{"compound": "alpha-Al2O3", "space_group": "R-3c", "system": "Y on Al's site next to Y on Al's site, charge +1, spin 1/2, about C1 symmetry, nucleus: Al with 6 O at 1.85 to 1.97 Å, 1.88 Å from the atom with the most spin", "method": "DFT-HSE06", "remark": "the isotropic part lacks core polarization", "aluminum-27 A-tensor principal value closest to zero [MHz]": -13.0, "aluminum-27 A-tensor principal value ranked second by magnitude [MHz]": -15.1, "principal ²⁷Al hyperfine coupling of largest magnitude [MHz]": -15.8}
{"compound": "w-AlN", "system": "Li-Ti pair (Li(Al)–Ti(Al)), charge 0, spin 1/2, about Cs symmetry, nucleus: Al with 4 N at 1.87 to 1.91 Å, 1.89 Å from the atom with the most spin, mean of 2 alike", "method": "DFT-HSE06", "remark": "the isotropic part lacks core polarization", "aluminum-27 A-tensor principal value closest to zero [MHz]": -25.0, "aluminum-27 A-tensor principal value ranked second by magnitude [MHz]": -27.5, "principal ²⁷Al hyperfine coupling of largest magnitude [MHz]": -28.4}